At the hybrid DFT (HSE06) level, Cu₇Pd₂₄InS₁₄ (Cm) shows a theoretical E_gap of 0.00 eV.
At the r2SCAN+rVV10 level, SnGeAs2 (C2/m) shows a B_0 of 34 GPa.
At the DFT (r2SCAN) level, Ac₅Ni₂Pd₂In (P2/m) (remark: with most of the surface rearranged) shows a weighted surface energy of the Wulff shape of 0.76 J/m², a percentage of total facet area from the dominant form in the equilibrium morphology of 32 %, a flatness of the Wulff construction of 1.08, an elongation of the equilibrium morphology of 1.04, a Wulff shape sphericity Ψ of 0.93 and an energy of formation of a 5 nm nanocrystal of -0.316 eV atom⁻¹.
At the r2SCAN+U level, Ni₅Al₆O₈(AsO₄)₄ (C2/m) shows a ρ of 4.83 g cm⁻³ and a formation energy ΔE_cp relative to the most competing phases of 26 meV/atom.
According to DFT (r2SCAN), Zr3Hg2C2 (R-3m) has a B_0 of 126 GPa.
At the r2SCAN+D4 level, BiAl₂O₃F₃ (P31m) shows a total magnetic moment per atom of 0.00 μB per atom.
According to r2SCAN+U, LiCuO2 (P21/m) has a shear modulus of elasticity of 47 GPa and a Young's modulus E of 118 GPa.
According to DFT (r2SCAN), CsK6Lu7Hf5O24 (P-1) has an elongation of the equilibrium morphology of 1.13, a flatness of the Wulff construction of 5.54, a percentage of total facet area from the dominant form in the equilibrium morphology of 75 %, a weighted surface energy of the Wulff shape of 0.34 J/m², an energy of formation of a 5 nm nanocrystal of -3.175 eV atom⁻¹ and a Wulff shape sphericity Ψ of 0.55.
According to DFT (r2SCAN), NiGaAl (F-43m) has a formation energy from the elements of -0.40 eV atom⁻¹.
At the hybrid DFT (HSE06) level, Bi2O3 (P-43n) shows a theoretical smallest valence-to-conduction band separation at the same k-point of 1.75 eV. Experimentally, Bi2O3 (β, tetragonal, P-421c) has a band gap of 2.58 eV.
At the DFT (r2SCAN) level, the (116) surface plane of D023 MnPd₃ (I4/mmm) shows a work function of 4.65 eV.
According to learned potential, on a structure that it relaxed and DFT didn't, the (001) surface of Ti4O5 (I4/m) has a ΔE_N* (MLFF energy and relaxation, not DFT-relaxed) of 0.30 eV.